TM predicts that ordered GaSe0.75S0.25 [Pm] (remark: doubtful: it includes the strain energy of another functional's geometry) has a total energy with respect to the Cm configuration with 39% unlike-atom pairs of 0.686 meV atom⁻¹.